{"formula": "amorphous InGaZnO4 with a low mass density of 5.24 g cm⁻³", "case": "O atom (neighbours Zn at 1.85 Å (which has 3 O), Ga at 1.90 Å (5 O), Ga at 1.95 Å (4 O); 3.53 Å from the defect) at an O vacancy (charge 0; the missing O was bonded to 1 In, 1 Ga and 1 Zn; nearest metals Ga at 1.5 Å, In at 1.9 Å, Zn at 3.0 Å, Zn at 3.4 Å and Zn at 3.7 Å)", "xc": "DFT (r2SCAN)", "remark": "such values missed their lab check; a learned potential made the glass", "quadrupole coupling C_Q of ¹⁷O [MHz]": 5.87, "field-gradient asymmetry η": 0.13}